First-principles data

Task: estimate the RPBE on rescaled PBEsol geometries result for H atom adsorption on the (111) surface of cubic Cu (space group Fm-3m) (unreconstructed, with the A step (close-packed, with a square microfacet), on the vicinal (557) surface with terraces 12.4 Å wide, one H per 7.6 Å of step) (remark: not checked against measurements).
Answer: step-edge binding energy E_b (most favourable terrace site to most favourable step site, positive for attraction to the step) 0.06 eV, step energy change Δβ per unit length (H moved from terrace to step) -8 meV/Å, dilute-limit Boltzmann estimate of log10(best step site occupancy/best terrace site occupancy) at 25 °C 1.0, dilute-limit Boltzmann estimate of log10(best step site occupancy/best terrace site occupancy) at 200 °C 0.6 and dilute-limit Boltzmann estimate of log10(best step site occupancy/best terrace site occupancy) at 400 °C 0.5

Q: What does RPBE on rescaled PBEsol geometries give for indium as a solute on the (0001) face of hexagonal Ru (space group P63/mmc) (unreconstructed, with the A step (close-packed, with a square microfacet), on the vicinal (01-19) surface with terraces 10.5 Å wide on average, between A and B steps in turn, one In per 8.1 Å of step) (remark: not checked against measurements)?
A: The step-edge binding energy E_b (most favourable terrace site to most favourable step site, positive for attraction to the step) is 0.26 eV, the step energy change Δβ per unit length (In moved from terrace to step) is -32 meV/Å, the dilute-limit Boltzmann estimate of log10(best step site occupancy/best terrace site occupancy) at 25 °C is 4.4, the dilute-limit Boltzmann estimate of log10(best step site occupancy/best terrace site occupancy) at 200 °C is 2.8 and the dilute-limit Boltzmann estimate of log10(best step site occupancy/best terrace site occupancy) at 400 °C is 2.0.